First-principles data

r2SCAN with semicore states run on amorphous oxide of Ga and Zn in the atomic ratio 1:1, Ga atom (bonded to 4 O at 1.81 to 1.87 Å), undefected host, quenched structure no. 7 (remark: such values missed their lab check; a learned potential made the glass) finished: nuclear quadrupole coupling constant C_Q of ⁷¹Ga = 18.5 MHz
LAK on r2SCAN geometries run on amorphous oxide of Ga and Zn in the atomic ratio 2:1, Ga atom (bonded to 4 O at 1.80 to 1.89 Å), undefected host, quenched structure no. 5 (remark: such values missed their lab check; a learned potential made the glass; the sign means little, as η is near 1) finished: nuclear quadrupole coupling constant C_Q of ⁷¹Ga = -16.0 MHz